r²SCAN gives a defect pair of Ge on the Si site and As on the Si site in 4H-SiC (4H polytype, charge +1, on the Si site with 4 C at 1.88 to 1.89 Å and the Si site with 4 C at 1.89 to 1.90 Å, atom: C with 2 Si at 1.89 Å, 1 As at 1.91 Å and 1 Ge at 1.98 Å, 1.9 Å from the defect) a net Bader charge on C in the ground state of -2.00 e and a C Bader charge variation ΔQ with respect to the perfect lattice of 0.77 e.
r2SCAN on r2SCAN+rVV10 geometries predicts that a C atom (in a molecule with no bond to the surface; bonded to O and 2 C; one of 4 alike) of intact adsorbed Ni(acac)2 on silanol-terminated SiO₂ (α-cristobalite, (101) face) with 4.9 single ≡Si–OH sites per nm² (surface coverage 0.61 nm⁻²) has a net Bader charge of the carbon atom in the ground state of 0.67 e and a max–min spread in initial-state C 1s chemical shifts among like atoms of 0.12 eV.
r2SCAN on r2SCAN+rVV10 geometries predicts that a C atom (in C2H5Zn; bonded to 3 H and C) of the adsorbed product of the step S-H* + ZnEt2 → S-ZnEt* + C2H6 on Ge(100)-(2×1), with one SH and one H on each dimer, and every SH on the same side of the row (coverage 0.78 per nm²) (remark: the product may have lower forms) has a net Bader charge of the carbon atom in the ground state of 0.10 e, a final-state partial charge on C from Bader analysis, including the charge of the core hole of -1.06 e and a Bader electron gain ΔN of the adsorbate in response to core ionization (overestimates the transferred charge) of 0.15.
r2SCAN on r2SCAN+rVV10 geometries gives a C atom (bonded to 3 H and O) of intact adsorbed MeOH on bare β-Si3N4(10-10) (coverage 0.76 per nm²) a net Bader charge of the carbon atom in the ground state of 0.29 e.